Formula & Space group & Functional & Remark & Mixing enthalpy with respect to P63/mmc TiO2 and P63/mmc GeO2 [meV atom⁻¹] \\
\hline
GeO8Ti3 & P3m1, No. 156 & LDA & doubtful: it includes the strain energy of another functional's geometry & -40.67 \\
GeO4Ti & P63mc, No. 186 & r2SCAN & doubtful: it includes the strain energy of another functional's geometry & -54.02 \\
Ge3O8Ti & P3m1, No. 156 & WC & doubtful: the cell and its end members may not have kept one structure & -37.56 \\